Calculated properties

amorphous InGaZnO4, O atom (neighbours Ga at 1.86 Å (which has 5 O), Zn at 1.97 Å (4 O), Zn at 2.14 Å (5 O), In at 2.20 Å (5 O)), defect-free, quenched sample 6; DFT (r2SCAN) (remark: not checked against measurements; a learned potential made the glass); initial-state O 1s binding-energy shift (relative to its element's mean in the defect-free film) 0.01 eV